First-principles data

| Crystal | System | Method | Remark | Work function Φ of the uncoated substrate [eV] |
|---|---|---|---|---|
| pristine Al(111) | ordered monolayer of the phosphonic acid C11H25O4P (R-PO(OH)2 → RPO3H* + ½ H2, R = 11-hydroxyundecyl), 4.15 molecules per nm², 2 per cell | optB88-vdW on rev-vdW-DF2 geometries | not checked against measurements; noisy by about 0.05 eV | 4.21 |